Q: What does DFT-r2SCAN give for ZnScO (space group #123)?
A: The cell volume per atom is 16.1 Å3/atom.

Task: estimate the DFT-r2SCAN result for NiB3 (space group #139).
Answer: E_f 0.18 eV atom⁻¹

Q: What does DFT-r2SCAN give for V3WFe8Ga4 (space group #221)?
A: The theoretical density is 8.93 g/cm³, the energy above the convex hull of competing phases is 43 meV/atom, the cohesive energy is 4.54 eV atom⁻¹ and the DOS at the Fermi level is 0.37 per eV per atom.

Task: estimate the DFT-HSE06 result for KCoO2 (space group #122).
Answer: total magnetic moment per atom 0.00 μB/atom